[PBEsol ΔSCF on HSE06 geometries] Al₂O₃ on the As-terminated In₀.₅Ga₀.₅As(001) surface, added F atom (bonded to 1 Al at 1.77 Å; 0.5 Å into the amorphous Al2O3 from the interface) at an As dangling bond (backed by one Al, one Ga and one In) with added F (charge -2; 0.1 Å into the In0.5Ga0.5As from the interface) in a stack (remark: atoms' shifts narrowly missed their lab check; one small model of the interface; the alloy is an ordered stand-in; the passivant doesn't stay bonded at the defect; the defect has rebonded away from its first site): F 1s line position on the binding-energy scale (In₀.₅Ga₀.₅As VBM at zero, calibrated to one measured line) = 684.78 eV
[r2SCAN ΔSCF on r2SCAN+rVV10 geometries] clean (101̄0)-oriented GaN surface, F atom (bonded to Xe) of intact adsorbed XeF2, surface concentration Γ = 1.01 nm⁻² (remark: its lab check passed, but had no case like this; at best metastable, as a reacted form is lower; less sure, as electrons probably drifted into a level that the hole pulls down): F 1s binding energy (referenced to the vacuum level of the adsorbate-free surface, calibrated to one measured line) = 688.33 eV